Simulation summary

With r²SCAN ΔSCF on r²SCAN+rVV10 geometries, we obtain for a Cl atom (in CH3Cl2Si; bonded to Si) of reacted SiMeCl3 (split into CH3Cl2Si (on Ir) and Cl (on Ir)) on bare (111)-oriented iridium surface (adsorbed at an areal density of 0.98/nm²) (remark: not checked against measurements; other products may be lower) a core-level Cl 2p3/2 binding-energy shift (relative to Cl bonded to Si in gaseous SiMeCl3, after adding the adsorbate-free surface's work function) of -1.99 eV, an initial-state part of the Cl 2p3/2 shift (relative to Cl bonded to Si in gaseous SiMeCl3, after adding the adsorbate-free surface's work function) of 0.23 eV and a final-state (screening) part of the Cl 2p3/2 shift (relative to Cl bonded to Si in gaseous SiMeCl3, after adding the adsorbate-free surface's work function) of -2.22 eV.
Calculations on a Si vacancy near the interface of HfO2 on Si(001) (0.3 Å into the Si from interface 1, the upper (001) face of Si against HfO2, at a site bonded to 2 O + 2 Si) with hybrid DFT (HSE06) (remark: one site in one model; a metastable level; includes a wider rearrangement of the stack; not converged with the cell's size; this method missed its lab check; includes rebonding) yield a vertical (Franck–Condon) transition level from charge state -1 to -2, above EV of Si of 1.18 eV, an ionic relaxation energy in charge state -2 after a vertical transition from charge state -1 of 0.37 eV, a vertical (Franck–Condon) transition level from charge state -2 to -1, above EV of Si of 0.39 eV, an ionic relaxation energy in charge state -1 after a vertical transition from charge state -2 of 0.43 eV and a ΔQ (-1/-2) of 5.5 amu^½ Å.
With HISS + one-dimensional multiphonon theory with HSE06 coupling, we obtain for B on Si's site next to a vacancy of Si in 4H-SiC [P63mc] (on the hexagonal site of Si and the hexagonal site of Si, net spin 1 μB at charge 0 and 0 μB at charge -1) (remark: the same atoms are lower as another defect; may be a broken-symmetry spin state; the spin is unsure; from an extrapolated curve; other routes probably dominate; near or past the s-wave limit, so it only shows fast capture; such values missed their lab check badly, and real capture can be far faster) a σp (direct multiphonon, 300 K, q = -1) of 2.9e-15 cm².
With ωB97M-V//ωB97X-D3(BJ), we obtain for the gas-phase dissociative electron attachment e⁻ + GeMeI → GeMe⁻ + I (remark: not checked against measurements) a thermochemical threshold Eth(0 K) of 2.08 eV.
Calculations on SiMe3(NHSiMe3) adsorbed on bare cubic TaN(100), distorted (non-dissociative adsorption, θ = 0.65 nm⁻²) with rev-vdW-DF2 (remark: the thin slab distorts; the surface is metastable, as it has a lower form; at best metastable, as a reacted form is lower in r2SCAN+rVV10) yield a shortest N(adsorbate)-Ta(surface) bond length of 2.50 Å.
Calculations on the gas-phase DEA pathway of ZrCl3(NC4H8) with ZrCl3⁻ as the ionic fragment and NC4H8 as the neutral fragment (ligand: pyrrolidino) with ωB97M-V//ωB97X-D3(BJ) (remark: not checked against measurements; a ground state's spin is unsure) yield a thermochemical threshold Eth(0 K) of 2.37 eV.
With r²SCAN+rVV10, we obtain for the reaction MoOF4 → MoOF3* + F* at a full inhibitor layer of acetic acid (bound by AcOH + NH2* → C2H3O2* + NH3; 4.3 per nm²), less one molecule per cell, on a-Si3N4 with 4.3 NH2/nm² and 4.3 NH/nm² (1.16 nm² surface unit cell) (remark: not checked against measurements; its edge-sharing tetrahedra may be unusually reactive; one patch of a glass that a learned potential made; other bonds change too; the slab has a lower form) a reaction energy from the separated reactants to the adsorbed products of -1.61 eV.
With rev-vdW-DF2, we obtain for an ordered monolayer of the carboxylic acid C7H6O2 (R-COOH → RCOO* + H*, R = phenyl, H* on a surface anion) on clean (001) surface of monoclinic WO3 (molecules packed at 3.69 per nm², 2 to a cell) (remark: this kind of calculation missed its lab check; such changes were mostly too negative; protons moved, so the layer isn't quite the equation's product) a work function shift ΔΦ on coating (vacuum-level step, excluding band bending) of -2.35 eV.
With r²SCAN+rVV10, we obtain for antipolar Pbca Hf0.5Zr0.5O2 co-doped with 12.5% Y and 6.25% Ti on the cation sublattice and charge-compensated by 3.12% vacancies on the O sublattice (zero pressure, one Hf13Zr13Y4Ti2O62 SQS) an effective coordination number of titanium of 5.2, a mean bond length around Ti of 1.939 Å, an effective coordination number of oxygen of 3.3 and a mean bond length around O of 2.125 Å.
With ωB97M(2)//PBE0-D3(BJ), we obtain for the gas-phase reaction ZnCl(NEt2) → ZnCl(NHEt) + C2H4 (remark: not checked against measurements) a single-step barrier height in enthalpy at 298 K of 277.6 kJ mol⁻¹.
With PBE0-D3(BJ), we obtain for the gas-phase reaction B(CF3)Cl2 → BCl2 + CF3 an interatomic distance from boron to the carbon atom of the leaving ligand in the reactant of 1.617 Å, a total Wiberg-Mayer bond order to the leaving ligand of 0.88, a reciprocal of the compliance constant of the bond that breaks of 342 N/m, a total Bader charge of the departing ligand in the reactant complex of -0.69 e and an electronic bond dissociation energy without fragment relaxation of 422 kJ mol⁻¹.
Calculations on the reaction [C6H5N]H* + Ru(EtCp)2 → [C6H5N]Ru(EtCp)* + EtCpH (Ru(EtCp)2 = bis(ethylcyclopentadienyl)ruthenium) at a full inhibitor layer of aniline (bound by aniline + OH* → C6H6N* + H2O; 4.5 per nm²), less one molecule per cell, on amorphous Al2O3 with 7.2 OH/nm² (1.11 nm² surface unit cell) with ωB97M-V//r²SCAN+rVV10 (remark: not checked against measurements; a higher saddle may lie on the way; one patch of a glass that a learned potential made; the slab has a lower form) yield an ETS relative to the separated reactants of 3.28 eV.
Calculations on dissociation of adsorbed CNH2 into CNH* and H* on Si-terminated t-MoSi2(112) (tetragonal) with harmonic transition-state theory on r²SCAN+rVV10//rev-vdW-DF2 (remark: the same calculation in rev-vdW-DF2 missed its lab check on barriers) yield a base-10 logarithm of the forward reaction rate constant in s⁻¹ at 200 °C of 0.6, a base-10 logarithm of the forward reaction rate constant in s⁻¹ at 300 °C of 2.8, a base-10 logarithm of the forward reaction rate constant in s⁻¹ at 400 °C of 4.3 and a log10(k_rev/s⁻¹) at 300 °C, per site at unit coverages of 0.8.
With DFT (r2SCAN), we obtain for an O atom (neighbours Ga at 1.87 Å (which has 4 O), Zn at 2.01 Å (4 O), Ga at 2.26 Å (5 O), In at 2.36 Å (5 O); H at 2.28 Å; 2.28 Å from the defect) at interstitial H (charge 0; as H on metal; nearest metals Zn at 1.7 Å, Zn at 1.8 Å, Ga at 2.9 Å, Ga at 3.0 Å and In at 3.1 Å) in non-crystalline In–Ga–Zn oxide with [In]:[Ga]:[Zn] = 1:4:1 (remark: a learned potential made the glass; the structure isn't a minimum in HSE06; this form is never the stable one in HSE06) an integrated s spin density within the atom's PAW sphere of 0.006 electrons and a p-orbital spin population in the atom's PAW sphere of 0.134 electrons.
With rev-vdW-DF2, we obtain for SiCl2I(ads) on Mo5Si3(110) with Si termination (remark: this method missed its lab check) an E_f (vs. HCl(g), SiH4(g), HI(g), H2(g)) of -3.59 eV.
With DFT (r2SCAN), we obtain for N on O's site in amorphous Ga2O3 (at an O site originally bonded to Ga at 1.81 Å, Ga at 1.89 Å, Ga at 1.90 Å, Fermi level at the conduction band minimum, against ½N2 and ½O2) (remark: a learned potential made the glass; not checked against measurements, and a related check on crystals missed; a single hole may be bound too weakly; one site in one model) a formation energy at charge 0 of 4.64 eV.